r2SCAN meta-GGA run on SnSeS (P21/m), temperature: 600, doping: 20 finished: ratio of best-axis to polycrystalline power factor (n-type) = 1.35
r2SCAN meta-GGA run on Sc2CCl2 (R-3m), temperature: 600, doping: 20 finished: ratio of best-axis to polycrystalline power factor (n-type) = 1.50
r2SCAN meta-GGA run on Sr2IrH5 (I4mm), temperature: 600, doping: 20 finished: ratio of best-axis to polycrystalline power factor (n-type) = 1.26
r2SCAN meta-GGA run on SrMgAsH (P3m1), temperature: 600, doping: 20 finished: ratio of best-axis to polycrystalline power factor (n-type) = 1.35